Simulation summary

formula, symmetry, system, theory, density of electronic states g(E) within roughly 0.4 eV on either side of the Fermi level [states/eV per atom], spin polarization around the Fermi energy [%], net μ_spin per cell [Bohr magnetons], maximum spin magnetic moment on a single atom [Bohr magnetons]
Ag1 Cu1 In8 Ni2, P422, "Fe_{Ni} (site 2 of 2), substituted fraction x = 1/4", DFT (r2SCAN), 0.427, -7.22, 3.14, 2.845